With r2SCAN meta-GGA, we obtain for a Ga atom (bonded to 4 O; 2.47 Å from the defect) at interstitial H (charge -1; as a hydroxyl; nearest metals Ga at 2.5 Å, Ga at 2.6 Å, Zn at 2.6 Å, In at 2.7 Å and Ga at 2.8 Å) in a-InGaZnO₄ (cooling rate 270 K/ps) (remark: not checked against measurements; a learned potential made the glass; it may ionize in a larger cell; metals trap two of the electrons, and in HSE06 such forms are almost never as stable as charge +1; includes a lasting rearrangement of the glass; without the cell's charged background, about 0.2 eV higher per unit of positive charge; with the core hole its sign may differ) an initial-state Ga 1s binding-energy shift (relative to its element's mean in the defect-free film) of 0.51 eV and an initial-state Ga 1s binding-energy shift (relative to the same atom without the defect) of 0.45 eV.